DFT results

With ωB97M-V//ωB97X-D3(BJ), we obtain for the gas-phase ion-pair formation e⁻ + SnCl3(OtBu) → SnCl3⁻ + OtBu⁺ (rearranged) + e⁻ (remark: not checked against measurements) a thermodynamic threshold energy at 0 K of 4.93 eV.
Calculations on a pair of neutral Si and Ca atoms in vacuum (lowest state found, a positive value means Ca is the positive end of the dipole) with scalar-relativistic r2SCAN yield a dipole moment μ at an interatomic distance of 1 Å of 4.16 D, a dipole moment μ at an interatomic distance of 1.1 Å of 4.61 D, a dipole moment μ at an interatomic distance of 1.2 Å of 5.12 D, a dipole moment μ at an interatomic distance of 1.3 Å of 5.62 D, a dipole moment μ at an interatomic distance of 1.4 Å of 6.06 D and a dipole moment μ at an interatomic distance of 1.5 Å of 6.42 D.